W4Mo3 in R3m by PBEsol => volume 15.5 Å³/atom